Simulation summary

| Formula | Symmetry | Case | Method | Remark | Result | measured |
|---|---|---|---|---|---|---|
| Ti3Ga | Pmmn | (100) surface, 6.9 Å film | GGA-PBEsol | - | calculated band gap 0.0 eV | - |
| ordered Sr₀.₅Ca₀.₅ZnSi | P3̄m1, no. 164 | - | r²SCAN | - | lattice parameter a 4.237 Å; c-axis length 8.642 Å | - |
| O₈Pb₂Zr₃ | C2/m, no. 12 | - | LC-ωPBE | - | incompressibility 51 GPa | - |
| Cs₃IrO₄ | I4/mmm, no. 139 | Ru_{Ir} defect, 1-in-4 replacement | r2SCAN+rVV10 | doubtful: it includes the strain energy of another functional's geometry | ΔE_sub 0.1 eV | - |
| CoNi₂ | P3̄m1, no. 164 | (0001) surface, t_film = 18.0 Å | PBEsol+SOC | - | specific surface energy 2.2 J m-2 | - |
| K₂Po | Fm3̄m, no. 225 | (111) surface, t_film = 9.6 Å | WC | - | electron affinity 1.8 eV | - |
| Ca₂Hf₃O₈ | C2/m, no. 12 | (100) surface, t_film = 5.2 Å | HSE | doubtful: it includes the strain energy of another functional's geometry | specific surface energy 0.8 J m-2 | - |
| AsRhS | Pmn2₁, no. 31 | - | HISS | - | calculated band gap 1.3 eV | AsRhS (phase not stated): band gap = 1.2 eV |
| Cu₈Li | C2/m, no. 12 | - | HSE | - | N(E) within ~0.4 eV of EF 0.232 states/eV per atom | - |
| FeTi₄Zn | P4/mmm, no. 123 | (101) surface, t_film = 11.3 Å | optB86b-vdW | - | calculated band gap 0.0 eV | - |
| CuPt₃Y₂ | P6₃/mmc, no. 194 | (101̄0) surface, t_film = 4.7 Å | HISS | - | N(E) within ~0.2 eV of EF 0.517 states/eV per atom | - |
| NaSbSe₂ | C2/m, no. 12 | - | HSE | - | median energy of optical transitions 3.923 eV | - |
| ordered Sn₀.₄Ge₀.₂Si₀.₄ | C2/m, no. 12 | (001) surface, hydrogen-terminated film, 11.5 Å thick | HSEsol | doubtful: this k-mesh is coarse for a metal | electron affinity 3.8 eV | - |
| Hf₂N | Pnnm, no. 58 | (010) surface, t_film = 10.9 Å | r²SCAN | - | N(E) within ~0.2 eV of EF 0.614 states/eV per atom | - |
| Ca2Pd3Sn2 | R3m | neutral Sn vacancy (11-fold site), 28-atom cell, from the pure elements | vdW-DF-C09 | doubtful: it includes the strain energy of another functional's geometry | formation energy E_f 1.9 eV | - |
| AgAs₂Rb₅ | R3̄m, no. 166 | - | GGA-PBEsol | - | mean atomic volume 35 Å^3/atom | - |